Q: What does optB88-vdW//rev-vdW-DF2 give for the reaction SiH2SiH2* → 2 SiH2* on Si-terminated Mo3Si(110) precovered with 5.9 O per nm² (1.35 nm² cell) (remark: the same calculation in rev-vdW-DF2 missed its lab check on clean surfaces' barriers; the layer rearranges into a higher form than its reference, and a lower one may exist; the saddle has no imaginary mode on a rigid slab)?
A: The reverse activation barrier from the separately adsorbed products is 0.46 eV.

Q: What does r2SCAN+rVV10//rev-vdW-DF2 give for the reaction Si3H8* → SiH3SiHSiH3* + H* on Si-terminated MnP-type RhSi(011) (axes b < a < c) precovered with 4.4 CH2CHCH2 per nm² (1.58 nm² cell) (remark: the same calculation in rev-vdW-DF2 missed its lab check on clean surfaces' barriers; the layer rearranges into a higher form than its reference, and a lower one may exist; a pose with a barely broken bond is lower; an adsorbed state may be short-lived; the saddle has no imaginary mode on a rigid slab; the barrier may be too low, as DFT didn't follow the whole path)?
A: The reverse activation barrier from the separately adsorbed products is 2.02 eV.

Q: What does rev-vdW-DF2 give for the SiH4* + F* → SiH3* + HF* step on Si-terminated WSi2(112) (tetragonal phase) at 16.9 nm⁻² F precoverage (1.24 nm² surface supercell) (remark: this method missed its lab check on clean surfaces' barriers; the surface itself rearranges; the layer rearranges into a higher form than its reference, and a lower one may exist; the layer has a lower arrangement that the search missed; may include a further rebuilding of the surface)?
A: The reverse activation barrier from the separately adsorbed products is 1.41 eV.

Q: What does optB88-vdW//rev-vdW-DF2 give for the reaction Si2H6* + F* → SiH3SiH2* + HF* on Si-terminated IrSi(011) (axes b < a < c) precovered with 5.1 F per nm² (1.57 nm² surface supercell) (remark: the same calculation in rev-vdW-DF2 missed its lab check on clean surfaces' barriers; a bond is so stretched that an adsorbate may be little more than its pieces; the barrier may be too high, as the path starts above the reactants' lowest state; the saddle has no imaginary mode on a rigid slab; DFT didn't follow the whole path)?
A: The reverse activation barrier from the separately adsorbed products is 1.84 eV.

Q: What does rev-vdW-DF2 give for the elementary step N2H4* → NH2NH* + H* on CH2CHCH2-covered Mo(321) with 2.7 preadsorbed CH2CHCH2 per nm² (1.11 nm² surface supercell) (remark: this method missed its lab check on clean surfaces' barriers)?
A: The reverse activation barrier from the separately adsorbed products is 1.39 eV and the energy of the transition state less that on the clean surface, both relative to the gas is 0.32 eV.

Q: What does r2SCAN+rVV10//rev-vdW-DF2 give for the elementary step CH3OH* → CH3O* + H* on C2H5-covered Ru(10-15) with 5.9 preadsorbed C2H5 per nm² (1.35 nm² surface supercell) (remark: the same calculation in rev-vdW-DF2 missed its lab check on clean surfaces' barriers; the layer rearranges into a higher form than its reference, and a lower one may exist; the layer rearranges into a lower form than its reference; the layer has a lower arrangement that the search missed; the search may have missed a lower arrangement of the layer)?
A: The reverse activation barrier from the separately adsorbed products is 1.13 eV.

Q: What does RPBE//rev-vdW-DF2 give for surface AlH(CH3)2 splitting into AlH(CH3) and CH3, all adsorbed, on Al/Rh-terminated RhAl(110) precovered with 3.0 PF3 per nm² (1.01 nm² surface supercell) (remark: a bond is so stretched that an adsorbate may be little more than its pieces; the layer rearranges into a higher form than its reference, and a lower one may exist)?
A: The reverse activation barrier from the separately adsorbed products is 0.82 eV.

Task: estimate the r2SCAN+rVV10//rev-vdW-DF2 result for Si2H6* → SiH3SiH2* + H* over Si-terminated CoSi2(111) in the presence of 5.4 SiCl per nm² (1.12 nm² surface supercell) (remark: the same calculation in rev-vdW-DF2 missed its lab check on clean surfaces' barriers; an adsorbed state may be short-lived).
Answer: reverse activation barrier from the separately adsorbed products 1.60 eV

Task: estimate the RPBE//rev-vdW-DF2 result for the elementary step N2O* → N2* + O* on CO-covered Rh(111) with 9.9 preadsorbed CO per nm² (1.01 nm² surface supercell) (remark: the saddle is mainly another motion than the bond's breaking).
Answer: reverse activation barrier from the separately adsorbed products 2.64 eV, energy of the transition state relative to the gas-phase reactant 1.66 eV and energy of the transition state less that on the clean surface, both relative to the gas 1.27 eV

Task: estimate the optB88-vdW//rev-vdW-DF2 result for the reaction HI* → H* + I* on Ir(111) precovered with 1.9 (Cp) per nm² (1.61 nm² surface supercell) (remark: the same calculation in rev-vdW-DF2 missed its lab check on clean surfaces' barriers; the layer has a lower arrangement that the search missed; counts from the reactant's rearranged layer; the top may be too high, as its layer is in a higher form than the reactant's; the saddle is mainly another motion than the bond's breaking).
Answer: reverse activation barrier from the separately adsorbed products 1.96 eV

Q: What does RPBE//rev-vdW-DF2 give for the surface reaction SiH2Cl2* → SiH2Cl* + Cl* on the (110) face of CsCl-type RuSi with mixed Ru–Si termination and 3.1 preadsorbed PF3 per nm² (0.97 nm² surface supercell) (remark: the barrier may be too high, as the path starts above the reactants' lowest state)?
A: The reverse activation barrier from the separately adsorbed products is 0.80 eV, the energy of the transition state relative to the gas-phase reactant is 1.06 eV and the energy of the transition state less that on the clean surface, both relative to the gas is 0.84 eV.

Q: What does rev-vdW-DF2 give for SiH2I2* → SiHI2* + H* on Ni/Si-terminated NiSi(111) with 0.6 iPr-dad per nm² (1.54 nm² cell, iPr-dad: 1,4-diisopropyl-1,4-diazabutadiene) (remark: this method missed its lab check on clean surfaces' barriers; a lower path, on which other bonds change too, may exist; further bonds break past the saddle)?
A: The reverse activation barrier from the separately adsorbed products is 1.29 eV and the energy of the transition state relative to the gas-phase reactant is -0.77 eV.

Task: estimate the optB88-vdW//rev-vdW-DF2 result for I elimination from adsorbed SiH2I2 to adsorbed SiH2I on Si-terminated NbSi2(10-12) already carrying 5.2 I/nm² (1.53 nm² surface supercell) (remark: the same calculation in rev-vdW-DF2 missed its lab check on clean surfaces' barriers; the surface itself rearranges; an adsorbed state may be short-lived; a lower path, on which other bonds change too, may exist).
Answer: reverse activation barrier from the separately adsorbed products 1.99 eV

Q: What does r2SCAN+rVV10//rev-vdW-DF2 give for the reaction MoCl5* → MoCl4* + Cl* on Si-terminated tetragonal MoSi2(112) precovered with 19.4 Mo per nm² (1.24 nm² cell) (remark: the same calculation in rev-vdW-DF2 missed its lab check on clean surfaces' barriers; an adsorbed state may be short-lived; it may split as it lands; the surface itself rearranges; the layer rearranges into a lower form than its reference; the saddle has no imaginary mode on a rigid slab; further bonds break past the saddle)?
A: The reverse activation barrier from the separately adsorbed products is 2.21 eV.

Task: estimate the RPBE//rev-vdW-DF2 result for the reaction CuCl* → Cu* + Cl* on Al-terminated θ-CuAl2(001) precovered with 5.5 Cu per nm² (1.46 nm² surface supercell) (remark: the surface itself rearranges; an adsorbed state may be short-lived; the layer has a lower arrangement that the search missed; the layer rearranges into a lower form than its reference; a lower path, on which other bonds change too, may exist).
Answer: reverse activation barrier from the separately adsorbed products 0.57 eV

Task: estimate the RPBE//rev-vdW-DF2 result for AlH(CH3)2* → AlH(CH3)* + CH3* on the (110) face of IrAl, Al/Ir-terminated, with 7.8 CH3 nm⁻² preadsorbed (1.02 nm² surface supercell) (remark: the surface itself rearranges; the layer rearranges into a higher form than its reference, and a lower one may exist; the saddle has no imaginary mode on a rigid slab).
Answer: reverse activation barrier from the separately adsorbed products 1.30 eV